[r²SCAN] Si_Zn-doped Zn2SnO4 (P4122) at 3.12% Zn-site occupancy, 7.7×10²⁰ cm⁻³, periodic neutral doping, 4 O neighbour shell, cell fixed at the r2SCAN lattice of the undoped host, site symmetry 2 (remark: not checked against measurements; another form is close in energy, and other methods may prefer it): stress-free strain along c = 0.160 %, basal-plane strain upon cell relaxation = 0.127 %, linear lattice strain per unit dopant concentration = 1.79 Å³, calculated ΔE_g from dopant-induced strain only = -0.018 eV
[r2SCAN+rVV10] γ-InSe (R3m) with 3.12 % of the In atoms substituted by Zn, i.e. 5.3×10²⁰ Zn per cm³, bulk layered crystal, periodic array of neutral dopants, site beside 3 Se and 1 In (in its layer's lower half, along z), at the undoped r2SCAN+rVV10 lattice, site symmetry 3m (remark: not checked against measurements; another form is close in energy, and other methods may prefer it): stress-free strain along c = -1.203 %, basal-plane strain upon cell relaxation = 0.086 %, linear lattice strain per unit dopant concentration = -6.48 Å³, calculated ΔE_g from dopant-induced strain only = -0.079 eV